(11-20)-oriented CdZnSSe surface (No. 156), film 4.1 angstroms in thickness
functional: PET-OMat-S (machine-learned potential)
surface energy: 0.2 J/m2

(110)-oriented B2 AlPt surface (No. 221), film 13.0 angstroms in thickness
functional: GGA-PBE
remark: doubtful: it includes the strain energy of another functional's geometry
surface energy: 1.1 J/m2

InGa5As6 (Cm), (010) surface, 18.2 Å film
functional: DFT-LDA
remark: doubtful: it includes the strain energy of another functional's geometry
surface energy: 0.8 J/m2

(11-20)-oriented ScNbCo2Sb2 surface (No. 160), film 6.3 angstroms in thickness
functional: MACE-MPA-0 (machine-learned potential)
surface energy: 1.5 J/m2

Fe3Si (Pm-3m), (111) surface, 8.3 Å film
functional: SevenNet-0 (machine-learned potential)
surface energy: 1.5 J/m2

(110)-oriented zinc-blende ZnSe surface (No. 216), film 15.9 angstroms in thickness
functional: CHGNet 0.3.0+D3(BJ) (machine-learned potential)
surface energy: 0.5 J/m2
experimental value: surface energy 0.6 J/m² ((110) face, fracture energy, fracture experiments)

(11-20)-oriented ordered Ga0.5Al0.5P surface (No. 156), film 7.7 angstroms in thickness
functional: GGA-PBEsol
surface energy: 0.8 J/m2

(11-20)-oriented HfZrCN surface (No. 156), film 8.0 angstroms in thickness
functional: PET-MAD-S 1.6 (machine-learned potential)
surface energy: 3.0 J/m2

(100)-oriented FeMoAs2 surface (No. 31), film 10.0 angstroms in thickness
functional: r2SCAN meta-GGA
remark: doubtful: it includes the strain energy of another functional's geometry
surface energy: 1.4 J/m2

rock-salt NaF (Fm-3m), (001) surface, 4.7 Å film
functional: SevenNet-l3i5 (machine-learned potential)
surface energy: 0.3 J/m2

(100)-oriented KAg2AsO4 surface (No. 121), film 14.7 angstroms in thickness
functional: r2SCAN+D4
surface energy: 0.5 J/m2

(110)-oriented CoFe3 surface (No. 123), film 4.0 angstroms in thickness
functional: MEAM (force field)
surface energy: 2.2 J/m2

(101)-oriented alpha-Pt2Si surface, film 9.9 angstroms in thickness
functional: PET-OMAD-S (machine-learned potential)
remark: doubtful
surface energy: 1.5 J/m2

PtIn2 (Fm-3m), (111) surface, 11.0 Å film
functional: GGA-PBEsol
surface energy: 0.9 J/m2

(111)-oriented fcc Pd surface, film 4.5 angstroms in thickness
functional: RPBE
remark: doubtful: it includes the strain energy of another functional's geometry
surface energy: 1.1 J/m2
experimental value: Pd (fcc, Fm-3m): mean surface energy 2.1 J/m²

(110)-oriented CsCl-type TaW surface, film 9.2 angstroms in thickness
functional: EAM (force field)
surface energy: 2.2 J/m2